We ran transition-state theory on r2SCAN on r2SCAN+rVV10 geometries on one triplet O2 molecule in amorphous HfO2 (remark: not checked against measurements; a learned potential made the glass; the search can miss sites where the gas takes an electron or reacts; for the intact gas, which may also react with the glass; may be too low, as a cell with no path isn't counted; uncertain by an order of magnitude or more; a real film may be far more permeable; in some cells the gas only turns or shifts at the saddle, or the gas is partly an ion, which semilocal DFT favours, or some of the gas's spin passes to the glass, or a lower path may be missing, or the top is approximate, as no saddle converged) and found that its log10 of the permeation coefficient in mol/(m·s·Pa) (low-pressure limit, 25 °C, median of 4 cells) is -81.9, its log10 of the permeation coefficient in mol/(m·s·Pa) (low-pressure limit, 200 °C, median of 4 cells) is -57.5 and its log10 of the permeation coefficient in mol/(m·s·Pa) (low-pressure limit, 400 °C, median of 4 cells) is -45.1. We ran harmonic transition-state theory on optB88-vdW//rev-vdW-DF2 on the reaction Co(EtCp)2* → Co(cyclo[C(CHCH3)CHCHCHCH])(EtCp)* + H* on Si-terminated CoSi2(111) precovered with 4.0 CH3 per nm² (surface cell area 1.49 nm²) (remark: the same calculation in rev-vdW-DF2 missed its lab check on clean surfaces' barriers; any barrier to entering the layer is left out; may be too fast, as any rise to the separated fragments isn't counted) and found that its log10(reaction probability per collision from the gas) at 300 °C, site blocking by the layer ignored is -2.2. We ran r2SCAN+rVV10 on a gain peak (mostly the Si-H stretch of SiH bonded to B, C and two Si) in the infrared difference spectrum (after less before, reacting groups only, field normal to the surface, 20 cm-1 line width) of the step BH3(g) → BH2* + H* (at the two atoms of one dimer (bare Si and bare C)) on clean Si(001)-(2×1) surface (cell area 2.4 nm²) (remark: the product may have lower forms) and found that its harmonic frequency is 2098 cm⁻¹. When the reaction Ge-H* + GaMe3 → Ge-GaMe2* + CH4 (ligand exchange on a hydrogen-ended surface) on Ge(100)-(2×1), with one H on each dimer atom (1.28 nm² cell) is calculated with transition-state theory on r2SCAN+rVV10 (remark: not checked against measurements), the log₁₀ of the first-order rate constant for reaction from the adsorbed state, in s⁻¹, at 300 °C is 4.9 and the log₁₀ of the first-order rate constant for reaction from the adsorbed state, in s⁻¹, at 400 °C is 6.0. When gaseous InH2(NiPr2) (name: (diisopropylamido)dihydridoindium) is calculated with binary-encounter-Bethe (BEB) theory on G0W0 levels//ωB97X-D3(BJ) (remark: this method missed its lab check), the maximum total electron ionization cross section σ_max is 25.7 Å². We ran HSE06 hybrid DFT on interstitial hydrogen in amorphous indium hafnium zinc oxide (In:Hf:Zn = 3:1:2) (site-averaged) (remark: a learned potential made the glass; not checked against measurements; the RPA puts such levels lower in energy; some of its traps are shallow in r2SCAN, and may ionise in a larger cell) and found that its E_c − ε(+/-) is -0.43 eV and its depth of the ε(+1/-1) transition level below the CBM, after any downhill hop at each charge is -0.43 eV. We ran harmonic transition-state theory on rev-vdW-DF2 on the reaction Co(tmeda)Cl2* → Co(CH3N(CH2)CH2CH2N(CH3)CH3)Cl2* + H* on Co/Si-terminated CoSi(100) precovered with 6.4 Cl per nm² (1.56 nm² cell, tmeda: tetramethylethylenediamine) (remark: this method missed its lab check on clean surfaces' barriers; the barrier may be too low, as DFT didn't follow the whole path; any barrier to entering the layer is left out; may be too fast, as any rise to the separated fragments isn't counted) and found that its log10(reaction probability per collision from the gas) at 300 °C, site blocking by the layer ignored is -5.9. When the product-complex minimum on the gas-phase potential energy surface for the protolysis Rh(CH₃O)F₅ + CH₃OH → Rh(CH₃O)₂F₄ + HF (multiplicity: doublet) is calculated with ωB97M-V//ωB97X-D3(BJ) (remark: not checked against measurements; spin-contaminated; a ground state's spin is unsure), the ΔH_298 with respect to the isolated reactants is -158.5 kJ mol⁻¹.